Calculated properties

TeSe₂ (C2/m), uniaxial strain ∥ [001]: +2%, transverse dimensions constant by optPBE-vdW -> frequency of the lowest Γ-point optical mode (negative values denote imaginary frequencies) -70.36 cm⁻¹
K₄Pb₂BiSb₃ (Cm) by r2SCAN -> ρ 4.479 g/cm³, mean nearest-neighbor separation 3.207 Å, unit-cell edge length a 16.36 Å, lattice parameter b 7.686 Å, length of lattice vector c 7.595 Å, lattice parameter β (conventional cell) 117.2 degrees